Relaxed structures from a DFT study of the etch step *Ga + *OH + HF(g) + HF(g) → *Ga-F + HF(g) + H2O(g) (HF turning OH into H2O, with a second HF as the proton's relay) on hydroxylated β-Ga2O3(010), with 5.8 terminal OH and 5.8 bridging OH per nm²

They can include metastable forms, forms that only their symmetry keeps from distorting, and reference structures, such as a clean host or a free molecule. Many lattices were held, and may come from another functional. Learned potentials proposed many of the starting structures, and made any amorphous part.

A slab (2 F, 48 Ga, 34 H and 88 O atoms), relaxed in r2SCAN+rVV10 with the first 64 atoms held:
172
Lattice="11.595 0 0 -2.9132 11.8541 0 0 0 27.5" pbc="T T F"
H 0.086 2.013 6
H 5.876 2.017 6.003
H 3.481 5.823 6.08
H 9.279 5.826 6.08
H 0.776 6.104 6.14
H 6.575 6.106 6.142
H 3.143 9.469 6.338
H 8.938 9.467 6.337
O 2.661 6.245 6.365
O 8.458 6.245 6.366
O -0.102 5.953 6.536
O 5.697 5.956 6.537
O 2.764 10.25 6.752
O 8.56 10.249 6.751
O -0.211 1.915 6.909
O 5.583 1.913 6.912
H -0.789 7.461 7.334
H 5.008 7.463 7.335
H 4.661 0.448 7.402
H 10.461 0.448 7.402
H -1.98 11.414 7.382
H 3.818 11.414 7.382
H 4.384 3.201 7.571
H 10.173 3.206 7.567
Ga 0.117 4.928 8.009
Ga 5.914 4.929 8.009
Ga 2.827 6.977 7.999
Ga 8.624 6.977 8
O 1.466 0.061 8.066
O 7.263 0.061 8.067
O -1.32 7.886 8.054
O 4.477 7.888 8.054
O 1.3 11.826 8.139
O 7.098 11.827 8.137
O 1.547 3.789 8.156
O 7.344 3.789 8.156
O 4.306 3.982 8.152
O 10.102 3.982 8.155
O 1.374 8.075 8.207
O 7.172 8.075 8.207
Ga 1.709 9.922 8.244
Ga 7.506 9.922 8.243
Ga 1.116 1.959 8.26
Ga 6.912 1.959 8.261
Ga 2.921 4.041 9.534
Ga 8.717 4.042 9.535
Ga 4.236 1.048 9.645
Ga 10.034 1.049 9.644
O 2.686 2.036 9.598
O 8.483 2.036 9.598
O 0.06 5.902 9.586
O 5.857 5.903 9.587
O 2.857 5.961 9.554
O 8.654 5.961 9.555
Ga -0.029 7.827 9.558
Ga 5.768 7.827 9.558
O 0.17 9.835 9.603
O 5.967 9.835 9.604
Ga -1.381 10.825 9.586
Ga 4.416 10.825 9.586
O 2.834 9.941 9.747
O 8.632 9.941 9.747
O 0.026 1.931 9.768
O 5.823 1.93 9.769
O 4.506 7.896 11.042
O 1.544 3.845 11.129
O 7.338 3.857 11.146
O 4.154 3.962 11.053
O 9.94 3.975 11.06
Ga -0.037 4.836 11.071
Ga 5.755 4.844 11.085
Ga 2.892 7.02 11.058
Ga 8.704 6.997 11.09
O -1.287 7.883 11.068
O 1.321 8.015 11.142
O 7.13 8.015 11.143
O 4.274 0.046 11.194
O 10.07 0.05 11.199
Ga 1.325 1.871 11.227
Ga 7.119 1.876 11.23
Ga 1.542 9.985 11.216
Ga 7.356 9.995 11.222
O -1.41 11.814 11.163
O 4.401 11.819 11.164
Ga 2.979 4.036 12.568
Ga 8.769 4.057 12.582
O 0.052 5.888 12.581
O 5.849 5.914 12.594
O 2.834 5.954 12.561
O 8.621 5.977 12.63
Ga -0.141 7.812 12.634
Ga 5.69 7.826 12.553
Ga 4.347 1.06 12.746
Ga 10.137 1.076 12.744
O 2.771 2.055 12.665
O 8.554 2.072 12.683
O 0.089 9.806 12.654
O 5.896 9.802 12.675
O 2.708 9.94 12.747
Ga -1.478 10.818 12.726
Ga 4.317 10.818 12.723
O 0.158 1.935 12.751
O 5.96 1.935 12.758
O 8.513 9.918 12.765
O 4.287 4.039 14.025
O 10.059 3.993 14.034
O 4.386 7.852 14.023
Ga 0.062 4.865 14.091
Ga 5.868 4.941 14.146
Ga 2.795 6.971 14.085
O 1.25 7.942 14.145
O 1.626 3.878 14.157
O 7.407 3.936 14.214
Ga 8.662 6.97 14.199
O -1.33 7.808 14.152
O 7.062 7.934 14.192
Ga 1.413 9.961 14.224
O 4.266 0.04 14.276
O 10.051 0.04 14.271
Ga 1.399 1.889 14.273
Ga 7.186 1.922 14.278
Ga 7.259 9.968 14.256
O -1.457 11.829 14.279
O 4.366 11.841 14.284
Ga 3.198 3.971 15.53
Ga 5.527 7.862 15.483
Ga 8.985 4.014 15.566
O 2.804 5.887 15.624
O 0.043 9.725 15.592
O 5.836 9.686 15.622
O 0.012 1.966 15.678
O 5.794 1.978 15.668
O 2.773 2.149 15.657
O 8.542 2.173 15.68
O 0.148 5.85 15.665
O 8.606 5.89 15.738
O 5.773 6.001 15.717
O 2.754 9.848 15.672
Ga 9.988 1.041 15.842
Ga -0.121 7.839 15.752
O 8.514 9.912 15.788
Ga -1.411 10.796 15.835
Ga 4.367 10.805 15.811
Ga 4.195 0.997 15.872
H 1.903 5.983 16.008
H -0.031 2.733 16.281
H 5.835 2.679 16.337
H -0.339 5.333 16.368
H 5.24 5.462 16.387
H 9.184 6.436 16.402
H 2.21 10.096 16.449
H 7.977 10.363 16.491
O 10.331 4.021 16.905
O 4.458 4.126 16.933
O -1.461 7.449 17.024
H 3.375 7.731 17.024
F 1.404 7.751 17.01
O 4.332 7.91 17.179
O 1.567 11.849 17.348
O 7.246 11.823 17.293
H -1.878 8.212 17.434
O -1.216 11.564 17.456
H 4.368 8.778 17.618
O 4.47 11.271 17.556
H 0.9 0.172 17.743
H 6.372 11.658 17.691
H 10.073 4.16 17.821
H 4.041 4.32 17.781
H 0.699 11.671 17.753
H 3.632 11.666 17.844
H 1.472 6.517 17.882
F 1.651 5.64 18.246

A slab (2 F, 48 Ga, 34 H and 88 O atoms), relaxed in r2SCAN+rVV10 with the first 64 atoms held:
172
Lattice="11.595 0 0 -2.9132 11.8541 0 0 0 27.5" pbc="T T F"
H 0.086 2.013 6
H 5.876 2.017 6.003
H 3.481 5.823 6.08
H 9.279 5.826 6.08
H 0.776 6.104 6.14
H 6.575 6.106 6.142
H 3.143 9.469 6.338
H 8.938 9.467 6.337
O 2.661 6.245 6.365
O 8.458 6.245 6.366
O -0.102 5.953 6.536
O 5.697 5.956 6.537
O 2.764 10.25 6.752
O 8.56 10.249 6.751
O -0.211 1.915 6.909
O 5.583 1.913 6.912
H -0.789 7.461 7.334
H 5.008 7.463 7.335
H 4.661 0.448 7.402
H 10.461 0.448 7.402
H -1.98 11.414 7.382
H 3.818 11.414 7.382
H 4.384 3.201 7.571
H 10.173 3.206 7.567
Ga 0.117 4.928 8.009
Ga 5.914 4.929 8.009
Ga 2.827 6.977 7.999
Ga 8.624 6.977 8
O 1.466 0.061 8.066
O 7.263 0.061 8.067
O -1.32 7.886 8.054
O 4.477 7.888 8.054
O 1.3 11.826 8.139
O 7.098 11.827 8.137
O 1.547 3.789 8.156
O 7.344 3.789 8.156
O 4.306 3.982 8.152
O 10.102 3.982 8.155
O 1.374 8.075 8.207
O 7.172 8.075 8.207
Ga 1.709 9.922 8.244
Ga 7.506 9.922 8.243
Ga 1.116 1.959 8.26
Ga 6.912 1.959 8.261
Ga 2.921 4.041 9.534
Ga 8.717 4.042 9.535
Ga 4.236 1.048 9.645
Ga 10.034 1.049 9.644
O 2.686 2.036 9.598
O 8.483 2.036 9.598
O 0.06 5.902 9.586
O 5.857 5.903 9.587
O 2.857 5.961 9.554
O 8.654 5.961 9.555
Ga -0.029 7.827 9.558
Ga 5.768 7.827 9.558
O 0.17 9.835 9.603
O 5.967 9.835 9.604
Ga -1.381 10.825 9.586
Ga 4.416 10.825 9.586
O 2.834 9.941 9.747
O 8.632 9.941 9.747
O 0.026 1.931 9.768
O 5.823 1.93 9.769
O -1.296 7.888 11.045
O 4.505 7.897 11.043
O 1.545 3.848 11.141
O 7.335 3.851 11.143
O 4.144 3.971 11.073
O 9.943 3.971 11.06
Ga -0.035 4.832 11.075
Ga 5.751 4.842 11.087
Ga 2.898 7.011 11.061
Ga 8.695 7.004 11.075
O 1.322 8.011 11.135
O 7.125 8.017 11.143
O 4.281 0.045 11.194
O 10.068 0.055 11.2
Ga 1.328 1.877 11.23
Ga 7.117 1.876 11.234
Ga 1.549 9.989 11.216
Ga 7.351 10.001 11.22
O -1.403 11.816 11.161
O 4.393 11.818 11.167
Ga 2.983 4.041 12.62
Ga 8.771 4.044 12.582
O 0.042 5.893 12.587
O 5.831 5.904 12.603
O 2.822 5.967 12.573
O 8.597 5.957 12.594
Ga -0.128 7.81 12.572
Ga 5.682 7.826 12.559
Ga 4.352 1.058 12.747
O 2.776 2.051 12.664
O 8.561 2.067 12.689
O 0.093 9.792 12.651
O 5.899 9.809 12.667
O 2.719 9.904 12.745
Ga -1.473 10.811 12.718
Ga 4.317 10.812 12.723
Ga 10.147 1.072 12.751
O 0.17 1.928 12.762
O 5.962 1.939 12.767
O 8.508 9.932 12.757
O 10.063 4.033 14.04
O -1.422 7.831 14.033
O 4.391 7.887 14.035
O 4.225 4.049 14.106
Ga 0.081 4.873 14.11
Ga 5.829 4.895 14.141
Ga 8.592 6.935 14.149
Ga 2.812 6.988 14.093
O 1.623 3.886 14.184
O 7.407 3.929 14.219
O 1.226 7.935 14.157
O 7.049 7.948 14.167
Ga 1.441 9.933 14.232
O 10.069 0.047 14.287
Ga 1.439 1.885 14.272
Ga 7.2 1.909 14.294
Ga 7.258 9.976 14.252
O -1.433 11.812 14.275
O 1.379 11.848 14.252
O 4.366 11.823 14.288
Ga 5.548 7.848 15.494
O 2.831 2.096 15.612
Ga 8.989 4.012 15.57
Ga -0.326 7.852 15.551
O 0.042 9.686 15.606
O 5.85 9.678 15.626
O 5.848 1.936 15.696
O 0.063 1.968 15.686
O 8.583 2.17 15.671
Ga 3.125 3.974 15.702
O 0.166 5.95 15.667
O 8.61 5.912 15.716
O 2.854 5.989 15.652
O 5.83 5.998 15.673
O 2.746 9.826 15.736
Ga 4.247 0.973 15.835
O 8.534 9.898 15.776
Ga -1.401 10.808 15.837
Ga 4.379 10.78 15.816
Ga 10.033 1.055 15.859
H 1.941 6.027 16.007
H 5.702 2.767 16.21
H 0.171 2.668 16.352
H -0.311 5.427 16.376
H 5.371 5.41 16.36
H 9.159 6.426 16.389
H 2.211 10.246 16.459
H 7.999 10.34 16.486
O 4.709 4.056 16.825
O 10.312 4.108 16.911
O -1.387 7.507 17.04
F 1.962 4.204 17.223
O 4.664 7.81 17.313
O 1.567 11.761 17.288
O 7.298 11.827 17.303
H -1.776 8.291 17.441
O 4.523 11.32 17.536
O -1.2 11.505 17.486
H 3.996 7.128 17.58
H 4.429 8.661 17.712
H 0.691 11.619 17.694
H 6.418 11.66 17.688
H 0.929 0.129 17.781
H 4.484 4.044 17.761
H 10.024 4.22 17.821
H 3.706 11.753 17.827
H 2.529 5.265 17.977
F 3.004 6.006 18.437

A slab (2 F, 48 Ga, 34 H and 88 O atoms), relaxed in r2SCAN+rVV10 with the first 64 atoms held:
172
Lattice="11.595 0 0 -2.9132 11.8541 0 0 0 27.5" pbc="T T F"
H 0.086 2.013 6
H 5.876 2.017 6.003
H 3.481 5.823 6.08
H 9.279 5.826 6.08
H 0.776 6.104 6.14
H 6.575 6.106 6.142
H 3.143 9.469 6.338
H 8.938 9.467 6.337
O 2.661 6.245 6.365
O 8.458 6.245 6.366
O -0.102 5.953 6.536
O 5.697 5.956 6.537
O 2.764 10.25 6.752
O 8.56 10.249 6.751
O -0.211 1.915 6.909
O 5.583 1.913 6.912
H -0.789 7.461 7.334
H 5.008 7.463 7.335
H 4.661 0.448 7.402
H 10.461 0.448 7.402
H -1.98 11.414 7.382
H 3.818 11.414 7.382
H 4.384 3.201 7.571
H 10.173 3.206 7.567
Ga 0.117 4.928 8.009
Ga 5.914 4.929 8.009
Ga 2.827 6.977 7.999
Ga 8.624 6.977 8
O 1.466 0.061 8.066
O 7.263 0.061 8.067
O -1.32 7.886 8.054
O 4.477 7.888 8.054
O 1.3 11.826 8.139
O 7.098 11.827 8.137
O 1.547 3.789 8.156
O 7.344 3.789 8.156
O 4.306 3.982 8.152
O 10.102 3.982 8.155
O 1.374 8.075 8.207
O 7.172 8.075 8.207
Ga 1.709 9.922 8.244
Ga 7.506 9.922 8.243
Ga 1.116 1.959 8.26
Ga 6.912 1.959 8.261
Ga 2.921 4.041 9.534
Ga 8.717 4.042 9.535
Ga 4.236 1.048 9.645
Ga 10.034 1.049 9.644
O 2.686 2.036 9.598
O 8.483 2.036 9.598
O 0.06 5.902 9.586
O 5.857 5.903 9.587
O 2.857 5.961 9.554
O 8.654 5.961 9.555
Ga -0.029 7.827 9.558
Ga 5.768 7.827 9.558
O 0.17 9.835 9.603
O 5.967 9.835 9.604
Ga -1.381 10.825 9.586
Ga 4.416 10.825 9.586
O 2.834 9.941 9.747
O 8.632 9.941 9.747
O 0.026 1.931 9.768
O 5.823 1.93 9.769
O -1.291 7.889 11.05
O 4.503 7.889 11.048
O 1.546 3.848 11.142
O 7.342 3.849 11.138
O 4.15 3.97 11.056
O 9.947 3.969 11.055
Ga -0.038 4.837 11.075
Ga 5.761 4.838 11.074
Ga 2.898 6.999 11.084
Ga 8.698 7.003 11.084
O 1.329 8.013 11.147
O 7.125 8.014 11.148
O 4.276 0.046 11.195
O 10.074 0.045 11.193
Ga 1.329 1.872 11.226
Ga 7.125 1.871 11.227
Ga 1.557 9.988 11.223
Ga 7.351 9.988 11.221
O -1.401 11.816 11.162
O 4.398 11.814 11.165
Ga 2.987 4.042 12.581
Ga 8.781 4.043 12.58
O 0.055 5.9 12.58
O 5.843 5.905 12.579
O 2.82 5.961 12.613
O 8.617 5.963 12.609
Ga -0.123 7.818 12.586
Ga 5.668 7.821 12.583
Ga 4.354 1.056 12.747
Ga 10.152 1.064 12.738
O 2.774 2.055 12.676
O 8.57 2.055 12.67
O 0.1 9.802 12.666
O 5.895 9.802 12.668
Ga -1.472 10.809 12.717
Ga 4.324 10.819 12.729
O 0.173 1.928 12.756
O 5.968 1.927 12.756
O 2.714 9.935 12.761
O 8.508 9.937 12.761
O 4.294 3.995 14.025
O 10.098 3.992 14.016
O -1.409 7.854 14.041
O 4.389 7.858 14.049
Ga 0.086 4.891 14.106
Ga 5.881 4.892 14.101
O 1.647 3.903 14.195
O 7.446 3.919 14.172
Ga 8.606 6.95 14.169
Ga 2.803 6.961 14.166
O 1.244 7.949 14.182
O 7.046 7.943 14.186
O 4.271 0.028 14.278
O 10.061 0.028 14.268
Ga 1.418 1.901 14.271
Ga 7.21 1.908 14.271
Ga 1.454 9.95 14.257
Ga 7.244 9.954 14.251
O -1.43 11.829 14.275
O 4.366 11.829 14.291
Ga 3.217 3.993 15.553
Ga 9.029 4.007 15.553
O 5.918 5.944 15.634
O 0.129 5.952 15.625
Ga -0.313 7.847 15.575
Ga 5.514 7.842 15.564
O 0.054 9.698 15.636
O 5.869 9.697 15.635
O 0.046 1.922 15.678
O 5.831 1.993 15.663
O 2.784 2.152 15.678
O 8.569 2.18 15.655
O 2.87 5.89 15.709
O 8.674 5.889 15.716
O 8.577 9.884 15.727
Ga 4.239 1.031 15.844
Ga 9.999 1.038 15.811
O 2.75 9.867 15.763
Ga -1.388 10.818 15.816
Ga 4.397 10.786 15.833
H -0.026 2.705 16.267
H 5.764 2.771 16.251
H -0.308 5.462 16.365
H 5.462 5.452 16.361
H 3.401 6.403 16.394
H 9.214 6.418 16.404
H 2.222 10.293 16.483
H 8.078 10.014 16.553
O 4.557 4.042 16.898
O 10.402 4.017 16.858
O -1.378 7.467 17.037
O 4.45 7.502 17.053
O 1.59 11.842 17.305
O 10.066 0.126 17.392
H 4.092 8.275 17.5
O -1.204 11.531 17.494
O 4.534 11.519 17.478
H -1.687 8.197 17.6
H 1.199 0.479 17.731
H 0.725 11.658 17.712
H 6.228 11.827 17.703
H 6.614 0.066 17.762
H 10.183 3.857 17.782
H 4.266 4.054 17.815
H 10.907 0.908 18.224
H -1.795 10.425 18.286
F 0.035 1.494 18.609
F -2.223 9.588 18.597

A slab (2 F, 48 Ga, 34 H and 88 O atoms), relaxed in r2SCAN+rVV10 with the first 64 atoms held:
172
Lattice="11.595 0 0 -2.9132 11.8541 0 0 0 27.5" pbc="T T F"
H 0.086 2.013 6
H 5.876 2.017 6.003
H 3.481 5.823 6.08
H 9.279 5.826 6.08
H 0.776 6.104 6.14
H 6.575 6.106 6.142
H 3.143 9.469 6.338
H 8.938 9.467 6.337
O 2.661 6.245 6.365
O 8.458 6.245 6.366
O -0.102 5.953 6.536
O 5.697 5.956 6.537
O 2.764 10.25 6.752
O 8.56 10.249 6.751
O -0.211 1.915 6.909
O 5.583 1.913 6.912
H -0.789 7.461 7.334
H 5.008 7.463 7.335
H 4.661 0.448 7.402
H 10.461 0.448 7.402
H -1.98 11.414 7.382
H 3.818 11.414 7.382
H 4.384 3.201 7.571
H 10.173 3.206 7.567
Ga 0.117 4.928 8.009
Ga 5.914 4.929 8.009
Ga 2.827 6.977 7.999
Ga 8.624 6.977 8
O 1.466 0.061 8.066
O 7.263 0.061 8.067
O -1.32 7.886 8.054
O 4.477 7.888 8.054
O 1.3 11.826 8.139
O 7.098 11.827 8.137
O 1.547 3.789 8.156
O 7.344 3.789 8.156
O 4.306 3.982 8.152
O 10.102 3.982 8.155
O 1.374 8.075 8.207
O 7.172 8.075 8.207
Ga 1.709 9.922 8.244
Ga 7.506 9.922 8.243
Ga 1.116 1.959 8.26
Ga 6.912 1.959 8.261
Ga 2.921 4.041 9.534
Ga 8.717 4.042 9.535
Ga 4.236 1.048 9.645
Ga 10.034 1.049 9.644
O 2.686 2.036 9.598
O 8.483 2.036 9.598
O 0.06 5.902 9.586
O 5.857 5.903 9.587
O 2.857 5.961 9.554
O 8.654 5.961 9.555
Ga -0.029 7.827 9.558
Ga 5.768 7.827 9.558
O 0.17 9.835 9.603
O 5.967 9.835 9.604
Ga -1.381 10.825 9.586
Ga 4.416 10.825 9.586
O 2.834 9.941 9.747
O 8.632 9.941 9.747
O 0.026 1.931 9.768
O 5.823 1.93 9.769
O 4.504 7.895 11.046
O 1.544 3.85 11.14
O 7.34 3.852 11.137
O 4.148 3.969 11.057
O 9.945 3.974 11.06
Ga -0.04 4.845 11.088
Ga 5.759 4.839 11.076
Ga 2.901 7.003 11.08
Ga 8.698 7.007 11.078
O -1.287 7.887 11.051
O 1.33 8.012 11.149
O 7.123 8.017 11.146
O 4.274 0.046 11.195
O 10.072 0.045 11.189
Ga 1.327 1.875 11.222
Ga 7.123 1.876 11.226
Ga 1.555 9.988 11.225
Ga 7.347 9.988 11.218
O -1.403 11.817 11.162
O 4.395 11.818 11.163
Ga 2.981 4.048 12.578
Ga 8.777 4.052 12.589
O 0.054 5.892 12.606
O 5.831 5.908 12.58
O 2.825 5.966 12.608
O 8.61 5.971 12.602
Ga -0.117 7.812 12.59
Ga 5.665 7.826 12.582
Ga 4.353 1.056 12.745
Ga 10.144 1.074 12.72
O 2.77 2.054 12.676
O 8.564 2.061 12.666
O 0.104 9.802 12.665
O 5.891 9.813 12.667
Ga -1.472 10.801 12.712
Ga 4.319 10.828 12.731
O 0.167 1.933 12.755
O 5.963 1.93 12.753
O 2.712 9.942 12.766
O 8.503 9.941 12.758
O 4.286 3.989 14.027
O 10.074 3.993 14.031
O -1.404 7.867 14.034
O 4.379 7.873 14.043
Ga 0.068 4.878 14.144
Ga 5.868 4.898 14.105
Ga 8.602 6.978 14.149
Ga 1.427 1.901 14.249
O 1.649 3.91 14.184
O 7.429 3.923 14.173
Ga 2.799 6.962 14.16
O 1.243 7.949 14.192
O 7.03 7.956 14.175
Ga 7.234 9.961 14.245
O 4.269 0.035 14.281
O 10.065 0.04 14.257
Ga 7.202 1.926 14.269
Ga 1.456 9.952 14.264
O -1.425 11.826 14.267
O 4.37 11.845 14.289
Ga 3.197 3.997 15.548
O 0.041 1.997 15.644
O 8.566 2.193 15.65
Ga 9.008 4.036 15.585
O 5.89 5.955 15.632
Ga -0.321 7.841 15.581
Ga 5.498 7.855 15.56
O 0.066 9.698 15.641
O 5.871 9.71 15.641
O 5.826 1.996 15.672
O 2.759 2.147 15.693
O 0.093 5.937 15.665
O 2.854 5.893 15.703
O 8.634 5.926 15.681
O 8.59 9.884 15.691
Ga 4.23 1.038 15.845
Ga 10.007 1.084 15.762
O 2.761 9.9 15.778
Ga -1.377 10.812 15.804
Ga 4.407 10.812 15.837
H 5.749 2.781 16.251
H -0.387 5.46 16.4
H 5.441 5.466 16.364
H 3.382 6.408 16.389
H 9.151 6.427 16.394
H 0.383 2.159 16.545
H 2.227 10.335 16.491
H 8.159 9.835 16.561
O 4.53 4.037 16.896
O 10.133 4.275 17.034
O -1.409 7.515 17.029
O 4.425 7.518 17.042
O 1.586 11.849 17.306
O 10.098 0.262 17.413
H 4.049 8.29 17.477
O -1.227 11.513 17.498
O 4.61 11.577 17.467
H 10.382 3.533 17.597
H -1.719 8.243 17.59
H 9.171 0.11 17.736
H 1.22 0.49 17.727
H 0.726 11.645 17.712
H 6.718 0.171 17.758
H 4.238 4.037 17.813
H 10.857 0.996 18.021
H -1.94 10.453 18.239
F 0.098 1.718 18.271
F 9.139 9.646 18.499

A slab (2 F, 48 Ga, 34 H and 88 O atoms), relaxed in r2SCAN+rVV10 with the first 64 atoms held:
172
Lattice="11.595 0 0 -2.9132 11.8541 0 0 0 27.5" pbc="T T F"
H 0.086 2.013 6
H 5.876 2.017 6.003
H 3.481 5.823 6.08
H 9.279 5.826 6.08
H 0.776 6.104 6.14
H 6.575 6.106 6.142
H 3.143 9.469 6.338
H 8.938 9.467 6.337
O 2.661 6.245 6.365
O 8.458 6.245 6.366
O -0.102 5.953 6.536
O 5.697 5.956 6.537
O 2.764 10.25 6.752
O 8.56 10.249 6.751
O -0.211 1.915 6.909
O 5.583 1.913 6.912
H -0.789 7.461 7.334
H 5.008 7.463 7.335
H 4.661 0.448 7.402
H 10.461 0.448 7.402
H -1.98 11.414 7.382
H 3.818 11.414 7.382
H 4.384 3.201 7.571
H 10.173 3.206 7.567
Ga 0.117 4.928 8.009
Ga 5.914 4.929 8.009
Ga 2.827 6.977 7.999
Ga 8.624 6.977 8
O 1.466 0.061 8.066
O 7.263 0.061 8.067
O -1.32 7.886 8.054
O 4.477 7.888 8.054
O 1.3 11.826 8.139
O 7.098 11.827 8.137
O 1.547 3.789 8.156
O 7.344 3.789 8.156
O 4.306 3.982 8.152
O 10.102 3.982 8.155
O 1.374 8.075 8.207
O 7.172 8.075 8.207
Ga 1.709 9.922 8.244
Ga 7.506 9.922 8.243
Ga 1.116 1.959 8.26
Ga 6.912 1.959 8.261
Ga 2.921 4.041 9.534
Ga 8.717 4.042 9.535
Ga 4.236 1.048 9.645
Ga 10.034 1.049 9.644
O 2.686 2.036 9.598
O 8.483 2.036 9.598
O 0.06 5.902 9.586
O 5.857 5.903 9.587
O 2.857 5.961 9.554
O 8.654 5.961 9.555
Ga -0.029 7.827 9.558
Ga 5.768 7.827 9.558
O 0.17 9.835 9.603
O 5.967 9.835 9.604
Ga -1.381 10.825 9.586
Ga 4.416 10.825 9.586
O 2.834 9.941 9.747
O 8.632 9.941 9.747
O 0.026 1.931 9.768
O 5.823 1.93 9.769
O -1.292 7.888 11.048
O 4.503 7.888 11.049
O 1.542 3.844 11.142
O 7.342 3.848 11.138
O 4.147 3.968 11.056
O 9.945 3.968 11.056
Ga -0.039 4.834 11.072
Ga 5.759 4.835 11.073
Ga 2.898 6.998 11.084
Ga 8.696 7.002 11.084
O 1.328 8.013 11.145
O 7.123 8.013 11.145
O 4.274 0.047 11.196
O 10.073 0.05 11.199
Ga 1.324 1.871 11.231
Ga 7.124 1.87 11.227
Ga 1.553 9.989 11.22
Ga 7.346 9.99 11.218
O -1.401 11.817 11.161
O 4.396 11.814 11.164
Ga 2.982 4.038 12.58
Ga 8.777 4.044 12.578
O 0.054 5.898 12.574
O 5.839 5.9 12.577
O 2.817 5.957 12.612
O 8.618 5.965 12.613
Ga -0.121 7.816 12.581
Ga 5.669 7.818 12.583
Ga 4.35 1.06 12.747
O 2.767 2.054 12.679
O 8.567 2.054 12.675
O 0.095 9.803 12.665
O 5.893 9.804 12.665
Ga -1.48 10.809 12.713
Ga 4.32 10.816 12.727
Ga 10.145 1.059 12.753
O 0.167 1.925 12.769
O 5.964 1.931 12.754
O 2.71 9.935 12.757
O 8.501 9.939 12.752
O 4.287 3.995 14.024
O 10.095 3.988 14.018
O -1.396 7.84 14.04
O 4.386 7.854 14.046
Ga 0.081 4.893 14.1
Ga 5.873 4.893 14.102
O 1.636 3.897 14.199
O 7.441 3.922 14.174
Ga 2.802 6.96 14.163
Ga 8.604 6.969 14.167
O 1.243 7.946 14.175
O 7.03 7.936 14.177
Ga 1.449 9.951 14.248
O 4.267 0.029 14.278
O 10.071 0.031 14.296
Ga 1.405 1.895 14.286
Ga 7.203 1.904 14.272
Ga 7.237 9.953 14.251
O -1.439 11.824 14.275
O 4.362 11.828 14.287
Ga 9.009 4.011 15.538
Ga 3.209 3.995 15.55
O 0.129 5.946 15.622
O 5.91 5.944 15.633
Ga -0.298 7.846 15.573
Ga 5.505 7.848 15.566
O 0.075 9.699 15.64
O 5.85 9.704 15.621
O 8.608 9.794 15.64
O 0.043 1.912 15.743
O 5.814 1.993 15.653
O 2.772 2.156 15.68
O 8.563 2.182 15.652
O 2.863 5.891 15.709
O 8.666 5.899 15.714
O 2.751 9.851 15.746
Ga 4.22 1.028 15.844
Ga 9.986 1.032 15.849
Ga -1.407 10.765 15.787
Ga 4.384 10.791 15.834
H -0.083 2.74 16.26
H 5.76 2.762 16.254
H -0.327 5.468 16.356
H 5.453 5.455 16.362
H 3.392 6.407 16.395
H 9.177 6.417 16.417
H 8.214 9.653 16.543
H 2.214 10.227 16.481
O 4.542 4.038 16.902
O 10.369 4.016 16.869
O -1.375 7.502 17.031
O 4.444 7.496 17.052
O 4.495 0.013 17.321
O -1.287 11.568 17.432
O 9.919 0.228 17.487
H 4.134 8.261 17.546
O 4.444 11.558 17.47
H 0.96 0.396 17.581
H 6.487 0.047 17.727
H 8.953 0.172 17.717
H -1.408 8.167 17.739
H 10.086 3.99 17.789
H 4.248 4.069 17.817
H 7.421 10.804 17.833
H 0.737 11.693 17.761
F 7.732 9.852 18.032
H -1.192 10.386 18.421
F -0.954 9.554 18.86
